Computed values

amorphous Si56Al17Ge16Zr11 oxide / r2SCAN+rVV10 (remark: a learned potential made the glass) / harmonic heat capacity (100 K) 0.238 J/(g K) / harmonic heat capacity (150 K) 0.368 J/(g K) / harmonic heat capacity (200 K) 0.475 J/(g K) / harmonic heat capacity (250 K) 0.564 J/(g K) / harmonic heat capacity (300 K) 0.636 J/(g K) / harmonic heat capacity (400 K) 0.742 J/(g K)
iron-boron glass (65 at.% Fe and 35 at.% B) / r2SCAN meta-GGA (remark: a learned potential made the glass; this method failed its lab check) / vibrational thermal conductivity at 300 K 0.84 W/(m K)